At the rev-vdW-DF2 level, the reaction TiCpCl3* → Ti(cyclo[CCHCHCHCH])Cl3* + H* on Si-terminated C54-TiSi2(111) (remark: this method missed its lab check) shows an E$_{TS}$ − E$_{IS}$, with the adsorbed reactant as initial state of 0.96 eV and an apparent activation barrier, referenced to the gas-phase reactant of 0.36 eV.
According to r2SCAN+rVV10, a Cl atom (bonded to Al and 2 Ru of the surface) of reacted AlCl3 (split into AlCl2 (on Ru) and Cl (on Al and Ru)) on clean (110) surface of RuAl (adsorbed at an areal density of 1.00/nm²) (remark: other products may be lower) has a Cl–Al(surf) bond length of 2.42 Å, a shortest Cl–Ru bond length to the surface of 2.47 Å, a longest Cl–Ru bond length to the surface of 2.49 Å and a vertical position with respect to the top non-H surface atom prior to adsorption of 1.9 Å.
At the r2SCAN+rVV10 level, the reaction N-H* + MoO2Cl2 → N-MoO2Cl* + HCl (first ligand exchange) on TiN(111), with a full layer of NH in the places of the next N (cell cross-section 0.93 nm² parallel to the surface) (remark: other bonds change too; the path was followed in a higher electronic state) shows a change in activation energy on including ZPE, with the adsorbed state as the initial state of 0.00 eV.
At the r2SCAN+rVV10 level, the HBr adsorption complex on OH-covered amorphous InGaZnO$_4$, with 6.9 OH groups/nm² (molecular adsorption, coverage 0.86 nm⁻²) (remark: not checked against measurements; one small patch, and a learned potential made the glass; the surface is metastable, as it has a lower form; at best metastable, as a reacted form is lower in r2SCAN+rVV10) shows a ΔE$_{ads}$ (negative means binding) of -0.47 eV.
According to ωB97M-V//r2SCAN+rVV10, the reaction O-[C4H12NSi]* + HfCp2Me2 → O-Hf(C5H5)2Me* + [C4H12NSi]Me (HfCp2Me2 = bis(cyclopentadienyl)dimethylhafnium) at a full inhibitor layer of bis(dimethylamino)dimethylsilane (bound by SiMe2(NMe2)2 + H* → SiC4H12N* + C2H7N; 1.7 per nm²) on amorphous HfO$_2$ with 6.7×10¹⁴ OH/cm² (cell footprint 1.19 nm²) (remark: not checked against measurements; one patch of a glass that a learned potential made) has a reaction energy with the products still adsorbed, referenced to the separated reactants of -1.01 eV and an overall energy change of reaction from isolated reactants to isolated products of 0.20 eV.
At the PBEsol on HSE06 geometries level, Al on Si's site in β-Si3N4 in P63/m (charge 0, spin 1/2, about Cs symmetry, nucleus: Al with 4 N at 1.81 to 1.91 Å, part of the defect, 1.91 Å from the atom with the most spin) shows a ²⁷Al nuclear quadrupole coupling constant (NQCC) of 6.18 MHz and a Voronoi spin population of the atom of -0.001 electrons.
At the transition-state theory on r2SCAN+rVV10 level, a single Cu adatom on the Ta_0.75Pt_0.25 top layer of Ta(110) (remark: not checked against measurements; the added element's arrangement is assumed) shows a k$_{hop}$ per path along the easiest direction (T = 25 °C) of 12000 s⁻¹, a k$_{hop}$ per path along the easiest direction (T = 100 °C) of 560000 s⁻¹, a k$_{hop}$ per path along the easiest direction (T = 250 °C) of 4.5e+07 s⁻¹ and a k$_{hop}$ per path along the easiest direction (T = 400 °C) of 5.1e+08 s⁻¹.
At the hybrid DFT (HSE06) level, Mn$_{\mathrm{Zr}}$ in baddeleyite (ZrO$_2$) (ground-state structure at each charge state q) (remark: the supercell may bias an open shell's anisotropy; not checked against measurements) shows a ΔE$_{form}$ at ε$_{vol}$ = -1.5% (hydrostatic), q = -2, E$_F$ at VBM of 76 meV, a ΔE$_{form}$ at ε$_{vol}$ = +1.5% (hydrostatic), q = -2, E$_F$ at VBM of -52 meV, a ΔE$_{form}$ (-2% biaxial strain, (001) plane, q = -2, E$_F$ at VBM) of 305 meV, a ΔE$_{form}$ (+2% biaxial strain, (001) plane, q = -2, E$_F$ at VBM) of -228 meV, a change in defect formation energy at -1% strain under uniaxial stress along [100], charge state -2, Fermi level at the VBM of 87 meV and a change in defect formation energy at +1% strain under uniaxial stress along [100], charge state -2, Fermi level at the VBM of -88 meV.
According to transition-state theory on rev-vdW-DF2//r2SCAN+rVV10, MoO2Cl2 adsorbed on a full inhibitor layer of benzenethiol (bound by PhSH → C6H5* + S* + ½ H2; 2.0 per nm²), less one molecule per cell, on bare molybdenum(110) (cell footprint 1.54 nm²) (remark: not checked against measurements; with estimated vibrations) has an Arrhenius activation energy for molecular desorption (400 °C) of 4.61 eV, a decadic logarithm of the molecular desorption rate constant in s⁻¹ at 250 °C of -26.3, a decadic logarithm of the molecular desorption rate constant in s⁻¹ at 400 °C of -16.4 and a decadic logarithm of the molecular desorption rate constant in s⁻¹ at 550 °C of -10.1.
According to RPBE//r2SCAN+rVV10, the reaction GaCl(g) + NH2* → NH(GaHCl)* (insertion in a surface bond) at a surface Ga atom on otherwise H-terminated GaN(0001) (θ(H) = 3/4, H adsorbed on a neighbouring Ga atom, in-plane cell area 1.05 nm²) (remark: not checked against measurements; the surface rearranged as it relaxed) has an E$_{ads}$ before reaction (negative = bound) of -1.18 eV and a reaction energy relative to the separated reactants of 0.03 eV.
According to r2SCAN-D4//ωB97X-D3(BJ), the dipolar dissociation (DD) channel e⁻ + TaCl$_4$ → Cl⁻ + [TaCl$_3$]⁺ + e⁻ (gas phase) (remark: not checked against measurements) has a thermochemical threshold E$_{th}$(0 K) of 8.35 eV.
According to r2SCAN+rVV10//rev-vdW-DF2, the elementary step Ta(CH$_3$)$_2$(NH$_3$)Cl$_2$(ad) → Ta(CH$_3$)(NH$_3$)Cl$_2$(ad) + CH$_3$(ad) on ε-TaN(10-11) terminated by N atoms (remark: this method puts whole depositions too far uphill) has a reaction energy for separately adsorbed reactants and products of -0.72 eV.
According to hybrid DFT (HSE06), a vacancy of W beside O on Se's site in free-standing monolayer 2H-WSe2 (remark: a charge is only barely stable) has a largest stable q (signed) of 1 e and a lowest thermodynamically stable charge state of -2 e.
According to DFT (PBEsol), TiO$_2$ in the anatase structure ((001)-oriented film under +1% biaxial strain, space group I41/amd, axes of the ideal anatase cell with a ≤ b) (remark: the same calculation in r2SCAN+rVV10 missed its lab check; r2SCAN+rVV10 missed a lab check of how strain shifts anatase's soft mode) has a soft phonon frequency for polarization along a of 200 cm⁻¹, a soft-mode frequency along the b axis of 200 cm⁻¹, a polar soft-mode frequency ω$_{SM}$ along c of 334 cm⁻¹, a relative contribution of the soft mode to the lattice dielectric constant along a of 0.90, a relative contribution of the soft mode to the lattice dielectric constant along b of 0.90 and a fraction of the c-axis ionic permittivity due to the soft mode of 1.
At the r2SCAN+rVV10 level, the reaction Hf(NEtMe)4 → C12H31HfN4* + H* (by C-H scission; Hf(NEtMe)4 = tetrakis(ethylmethylamido)hafnium) at a full inhibitor layer of aniline (bound by aniline → C6H6N* + ½ H2; 2.0 per nm²) on bare tungsten(110) (cell footprint 1.48 nm²) (remark: not checked against measurements; an unconfirmed saddle) shows a transition-state energy relative to the separated reactants of -0.64 eV, a transition-state energy relative to the adsorbed state of 0.53 eV and a TS energy on the inhibited surface relative to that on the uninhibited surface, each at its best site of 2.77 eV.
At the DFT (PBEsol) level, the 180° domain wall on (010) in polar orthorhombic (Pca21) Hf0.5Zr0.5O2 (with the tetragonal pattern reversed and the polar layers shifted by half a cell, cations ordered in planes that alternate along c, at +1% biaxial strain across the polar axis) (remark: not checked against measurements) shows a domain wall energy of 362 mJ/m², a barrier to translate the whole wall by one step with each O remaining in its original cation tetrahedron of 264.3 mJ/m² and a polarisation change across the wall, with oxygen remaining in its cation tetrahedron of 101.8 μC/cm2.